When CsGdCdSe3 in Cmcm (based on the r²SCAN-rVV10 crystal structure) is calculated with B3LYP, the theoretical least direct gap is 3.44 eV. In experiments on CsGdCdSe3 (Cmcm), the band gap is 2.54 eV (single crystal, (001) face).